Simulation summary

a shorted capacitor of polar (Pca21) ZrO2 (111) between Ru(0001) electrodes, 6 cation planes thick, hcp Ru strained to fit the film, abrupt single-domain model, polarization counted from cubic fluorite, with 1/2 O removed and 1/2 N added for each outermost cation at its top interface, polarized away from the top interface, at the interface that the polarization points away from / r²SCAN+rVV10 (remark: not checked against measurements) / areal density of contacts from the film's Zr to the electrode's Ru 30.6 per nm² / shortest length of contacts from the film's Zr to the electrode's Ru 2.80 Å / mean length of contacts from the film's Zr to the electrode's Ru 3.33 Å